1. reaction MoCp(CO)2(NO)* + O* → Mo(CO)2(NO)* + cyclo[CH(O)CHCHCHCH]* on Mo(111): r2SCAN+rVV10//rev-vdW-DF2 (remark: this method puts whole depositions too far uphill) ΔE of reaction with adsorbates at infinite separation 1.23 eV